{"formula": "FeK3O2", "sg": "#92", "xc": "r²SCAN", "mass density [g/cm3]": 2.56, "energy above the convex hull of competing phases [meV per atom]": 36, "crystal binding energy relative to isolated atoms [eV/atom]": 3.39}
{"formula": "BeGa2Te2", "sg": "Cm", "xc": "r2SCAN+rVV10", "mass density [g/cm3]": 5.32, "energy above the convex hull of competing phases [meV per atom]": 31, "crystal binding energy relative to isolated atoms [eV/atom]": 3.31, "density of states at the Fermi energy [per eV per atom]": 0.06}
{"formula": "CoMo2As3", "sg": "#194", "xc": "r2SCAN+rVV10", "mass density [g/cm3]": 8.68, "energy above the convex hull of competing phases [meV per atom]": 30, "crystal binding energy relative to isolated atoms [eV/atom]": 4.64, "density of states at the Fermi energy [per eV per atom]": 0.45}
{"formula": "Zn2PdCo2", "sg": "#139", "case": "double counting: fixed, bands: r2scan, kelvin: 600", "xc": "r2SCAN+DMFT at 600 K with a fixed double counting", "magnetic-ion contribution to the states at the poorer edge of the DMFT gap (0 if there is no gap or a wide band sets it) [%]": 0.00}
{"formula": "(01-12)-oriented Mn3VNb2 surface", "sg": "#166", "xc": "r²SCAN", "surface energy [J/m2]": 2.67}
{"formula": "(100)-oriented NbZrO3N surface", "sg": "#4", "xc": "r²SCAN", "ionisation energy [eV]": 7.19}
{"formula": "ScPtTmO5", "sg": "#2", "xc": "r²SCAN", "mass density [g/cm3]": 8.64, "energy above the convex hull of competing phases [meV per atom]": 76}
{"formula": "LiCr2Re2F15", "sg": "C2/c", "xc": "r2SCAN+U", "bulk modulus B_0 [GPa]": 29}